First-principles data

## reaction Ir(acac)3(g) + SiH2Cl2(g) → IrSi(s) + 3/2 CH3CHCH2(g) + 3 CH2CO(g) + 3/2 C2H4(g) + 3/2 CO2(g) + 2 HCl(g), acac: acetylacetonate
RPBE//rev-vdW-DF2 results
remark: this method missed its lab check, putting depositions too far uphill
ZPE-uncorrected reaction energy (electronic energies only): 2.95 eV
reaction free energy at 200 °C with each gas at 1 bar: -3.54 eV
reaction free energy at 300 °C with each gas at 1 bar: -4.75 eV
reaction free energy at 400 °C with each gas at 1 bar: -5.96 eV

## bare monoclinic HfO2(-111), F atom (bonded to C; one of 5 alike) of intact adsorbed hexafluoroacetylacetone (enol), coverage 0.76 per nm²
r2SCAN on r2SCAN+rVV10 geometries results
remark: at best metastable, as a reacted form is lower
ground-state Bader charge of F: -0.66 e
final-state Bader charge of F, including the core-hole charge: 0.06 e
change in adsorbate Bader electron population from the ground state to the core-hole state (overestimates electron transfer): 0.11
difference between the highest and lowest initial-state F 1s shifts of like atoms: 0.15 eV

## freestanding (-111)-oriented monoclinic Hf<sub>0.5</sub>Zr<sub>0.5</sub>O<sub>2</sub> (P21/c) thin film with a thickness of 5 cation layers, ordered in alternate Hf and Zr planes, 2×1 simulation cell, zero adsorbate coverage
r2SCAN+rVV10 results
remark: not checked against measurements; the k-mesh can miss a band edge
VBM depth below the mean vacuum level of the two faces: 6.83 eV
E<sub>ea</sub> averaged over the two sides: 2.85 eV
calculated E<sub>gap</sub> (counting any surface states): 3.98 eV

## amorphous Al2O3 with 7.2 OH per nm², reaction O-H* + MoO2Br2 → O-MoO2Br* + HBr at a full inhibitor layer of acetylacetone (enol) (bound by Hacac + OH* → C5H7O2* + H2O; 3.6 per nm²), less one molecule per cell,, 1.11 nm² cell, gas at 10 Pa
transition-state theory on optB88-vdW//r2SCAN+rVV10 results
remark: not checked against measurements; an unconfirmed saddle; one patch of a glass that a learned potential made; the slab has a lower form; with estimated vibrations
Arrhenius activation energy at 400 °C, relative to the adsorbed state: 0.49 eV
log10 of the rate constant from the adsorbed state in s⁻¹ at 400 °C: 9.5
log10 of the backward rate constant (s⁻¹) at 400 °C: 11.2
log10 of the reaction probability at 400 °C: -0.8

## Si<sub>0.5</sub>Ge<sub>0.5</sub>(100) (2×1) reconstruction with one Cl on each atom of the dimers, etch step (*Si)GeCl3 + *Si-Cl → *Si-*Si + GeCl4(g), where the two that stay were already bonded before the step (GeCl4 leaving, with a neighbour's Cl; once the site has reacted with 2 Cl2), initial first coordination shell of one Ge: Cl at 2.17, 2.17, 2.17 Å and Si at 2.52 Å, in-plane cell area 1.22 nm²
r2SCAN+rVV10 results
remark: this method missed its lab check on desorption; includes the strain of a crowded layer; one random arrangement of the alloy
overall reaction energy to the desorbed products: 0.36 eV
desorption energy of the volatile product: 0.35 eV

## wurtzite GaN with Mg on 16.7% of the cation sites and Si on 16.7% of the cation sites, stress-free, one quasi-random Ga32Mg8Si8N48 cell, lowest unconstrained path found for polarization reversal in 48 formula units
r²SCAN results
remark: not checked against measurements
ferroelectric switching barrier: 98.2 meV per formula unit

## Tb-doped monoclinic Hf<sub>0.5</sub>Zr<sub>0.5</sub>O<sub>2</sub> (P21/c) with Tb on 12.5% of cation sites and charge-compensating vacancies on 3.12% of O sites, zero stress, one Hf<sub>14</sub>Zr<sub>14</sub>Tb<sub>4</sub>O<sub>62</sub> special quasirandom structure (SQS)
r2SCAN+rVV10 results
mean static dielectric constant at fixed strain: 18.3
minimum principal value of the static relative permittivity tensor at fixed strain: 15.7
intermediate principal value of the clamped static dielectric tensor: 18.8
largest principal static dielectric constant at fixed strain: 20.4

## reaction 2 NH* → NH2* + N* on N/Ti-terminated TiN(100)
rev-vdW-DF2 results
remark: not checked against measurements
reaction energy with each species adsorbed separately: 0.26 eV

## MoCl* → Mo* + Cl* on Mo(111)
RPBE//rev-vdW-DF2 results
remark: this method puts whole depositions too far uphill
reaction energy with each species adsorbed separately: 0.24 eV

## single oxygen vacancy with 2 extra H near the amorphous SiO<sub>2</sub>/amorphous InGaZnO<sub>4</sub> heterointerface (model 2), in the amorphous SiO<sub>2</sub>, 0.5 Å away from interface 2
r²SCAN results
remark: one site in one model; includes a wider rearrangement of the stack; the passivant doesn't stay bonded at the defect; not checked against measurements
BE (positive if bound) vs. 2 separate interstitial H 5.0 Å into a-SiO<sub>2</sub>, E<sub>F</sub> set at the a-InGaZnO<sub>4</sub> VBM: 0.80 eV

## GaN (P6<sub>3</sub>mc), V_N at the a-type TED, Burgers vector 1/3⟨11-20⟩, line along [0001], glide plane (1-100), core structure: 5/7 ring, one defect per 10.4 Å of line
dielectric-dependent r2SCAN hybrid on r2SCAN geometries results
remark: the same calculation in r2SCAN missed its lab check in Si
segregation energy to the dislocation for charge state +1, sign chosen so that positive means attraction: 2.75 eV

## gaseous GeMe3(OtBu), name: (tert-butoxy)trimethylgermane
ωB97M-V without VV10//ωB97X-D3(BJ) results
remark: not checked against measurements
mean static electronic polarizability volume α′: 18.1 Å3

## P-doped 2H-WSe<sub>2</sub> (P63/mmc, 6.25% of Se sites substituted, 2.0×10²¹ cm⁻³), bulk layered compound, periodic impurities in the neutral charge state, lattice vectors from r2SCAN+rVV10 before doping, SOC off
LAK on r2SCAN+rVV10 geometries results
remark: not checked against measurements
rigid-band Fermi energy measured downward from the valence band edge of the dopant-free host at matched hole density: 0.466 eV
N(E<sub>F</sub>) of the undoped host with rigid bands at the same hole concentration: 1.1e+22 per eV per cm³

## bare AlN (10-10) substrate, C atom (bonded to H and 2 O, and to N of the surface) of intact adsorbed HCOOH, 1.08 nm⁻² coverage
r2SCAN on r2SCAN+rVV10 geometries results
remark: at best metastable, as a reacted form is lower
ground-state Bader charge of C: 1.38 e
final-state Bader charge of C, including the core-hole charge: 0.25 e
change in adsorbate Bader electron population from the ground state to the core-hole state (overestimates electron transfer): 0.64

## 3-atom Ag cluster on Ru(0001), with a full layer of H in fcc hollows, without surface reaction
RPBE results
remark: the same calculation in r2SCAN+rVV10 missed its lab check
energy of the heaped or upright form less the flat-lying form: -0.27 eV

## Si, Ta interstitial defect (Ta<sub>i</sub>), spin magnetic moments of 2 and 1 μB in charge states +1 and 0, respectively
HISS results
remark: the spin is unsure; such values missed their lab check
emission FWHM at 0 K for electron capture in charge state +1: 0.11 eV
full width at half maximum of the emission band at 0 K for hole capture at charge 0: 0.11 eV

## SiFCl<sub>2</sub>⁺ → Cl⁺ + SiFCl in the gas phase
ωB97M-V//ωB97X-D3(BJ) results
remark: not checked against measurements
dissociation energy at 0 K: 7.55 eV

## hexafluoroacetylacetone (enol) adsorbed on bare Co(0001), 0.68 intact molecules per nm²
rev-vdW-DF2 results
remark: the same calculation in r2SCAN+rVV10 missed its lab check
adsorption energy, negative when adsorption is favourable: -1.52 eV

## beta-SrSi<sub>2</sub> (I4<sub>1</sub>/amd), cell and coordinates from the r²SCAN meta-GGA
HSE06 + Boltzmann transport with a constant mean free path results
remark: the same calculation in r2SCAN missed its lab check
Hall carrier concentration n<sub>H</sub> at 295 K (from the magnitude of the mean R<sub>H</sub>): 5.80 ×10²² cm⁻³
Hall-effect mobility at 295 K per nm of carrier mean free path: 0.438 cm2/V·s

## gas-phase reaction e + OH → O⁺ + H + 2e
ωB97M-V//ωB97X-D3(BJ) results
remark: not checked against measurements
E<sub>th</sub> (thermochemical, 0 K): 18.17 eV

## ZnGaInO<sub>4</sub> (P2/m), Li-Al pair (LiZn–AlGa), Ga and Zn ordered in rows, charge -1, atom: Al with 5 O at 1.80 to 1.98 Å, part of the defect
r²SCAN results
ground-state Bader charge of Al: 2.50 e

## CoSi<sub>2</sub> (Fm-3m), freestanding 3.07 nm thick membrane with (111) surface orientation, made, atomic layers: 30, termination: Si on Co (both faces), unrelaxed first interlayer spacing: 0.77 Å, temperature: 300 K, current direction: [1-21]
r²SCAN results
remark: not checked against measurements
ballistic conductance divided by width (G<sub>b</sub>/W): 30.1 G₀/nm
conductance per unit cross-section in the ballistic limit: 0.761 ×10¹⁵ S/m²
ballistic conductance per area normalized to the bulk value: 0.938
σ/σ<sub>bulk</sub> (same constant τ): 0.784

## gaseous GaF2Cl, name: chlorodifluorogallium
ωB97X-D3(BJ) results
zero-point energy E<sub>ZP</sub>: 0.150 eV

## an isolated pair of neutral P and Ti atoms, lowest electronic state found, relative to the separate atoms
scalar-relativistic CCSD(T) results
remark: not checked against measurements
potential energy of interaction with the atoms 0.45 Å apart: 982.3 eV
potential energy of interaction with the atoms 0.5 Å apart: 734.8 eV
potential energy of interaction with the atoms 0.6 Å apart: 442.7 eV
potential energy of interaction with the atoms 0.7 Å apart: 285.5 eV
potential energy of interaction with the atoms 0.8 Å apart: 184.7 eV
potential energy of interaction with the atoms 0.9 Å apart: 114.6 eV